First-principles data

[the learned potential PET-MAD, at its own relaxed structure and not DFT's] Th3Ru3B2H (space group P-62m, hexagonal): volume in a learned potential, at its own relaxed structure = 17.59 Å³ per atom, formation energy in a learned potential, at its own relaxed structures = -0.368 eV per atom, energy above rivals in a learned potential, at its own relaxed structures = 244 meV per atom
[r2SCAN, of the electrons alone] BaThO3 (space group Imma, orthorhombic): birefringence = 0.029, refractive index = 2.002
[r²SCAN] BaCo6Ni6B6 (space group R-3m, rhombohedral): largest atomic moment = 0.60 μB, magnetisation = 0.23 T, size of the spin polarisation at Fermi level = 33 %, lead of parallel spins over the best other order = 6 meV per magnetic atom
[r2SCAN+rVV10] LiBaP (space group P213, cubic): energy of formation = -1.07 eV/atom